Within TASK, a Ga vacancy near the HfO2/GaAs(110) interface (7.1 Å into the GaAs from interface 2, lower (110) GaAs surface against HfO2, 4 As nearest neighbours) (remark: one site in one model; shallow levels aren't counted; the defect moves or rebonds away from this site) is found to have a stable charge state at the VBM of GaAs of 1 e and a favored charge state under n-type-limit conditions, E_F = E_C of GaAs of -3 e.

an ordinary As-As bond with an additional oxygen atom close to the interface between an Al2O3 overlayer and As-terminated GaAs(001) (1.0 Å deep in GaAs, interface 1, top As-terminated GaAs(001)/Al2O3 interface) was studied in HISS (remark: one site in one model; shallow levels aren't counted; the passivant doesn't stay bonded at the defect; the defect moves or rebonds away from this site; includes a wider rearrangement of the stack), where its stable charge state at the VBM of GaAs equals 0.00 e and its favored charge state under n-type-limit conditions, E_F = E_C of GaAs equals -2 e.